Computed values

According to DD-r²SCANH with spin-orbit coupling, RbNbB₂O₆ [Pmn2₁] has an excess of the least direct gap over the band gap by DD-r2SCANH of 0.30 eV.